Simulation summary

Ti3AlN (Pm-3m), +1.5% biaxial strain in the (111) plane
functional: DFT (r2SCAN)
calculated band gap: 0.0 eV

Hf3Zr3GaBi2 (P-62m)
functional: MACE-MPA-0 (machine-learned potential)
remark: without LO-TO splitting
highest phonon wavenumber at q = 0 (without LO–TO splitting): 210 cm-1